First-principles data

We ran DD-PBE0 on HSE06 geometries on a W_{Hf} center in HfZrO4 (HZO) [Pc] (polar orthorhombic phase, Hf and Zr in alternate (001) planes, charge -1, spin 3/2, about C1 symmetry, nucleus: Zr with 7 O at 2.05 to 2.24 Å, 3.41 Å from the atom with the most spin) and found that its spin-up minus spin-down electron count in the atom's Voronoi cell is 0.009 electrons.

When La migration by the vacancy mechanism in RuTi [Pm-3m] (on Ti's site, paired with a vacancy of Ti) is calculated with PBEsol on r2SCAN geometries (remark: not checked against measurements), the vacancy–solute binding energy, positive for attraction is 0.66 eV.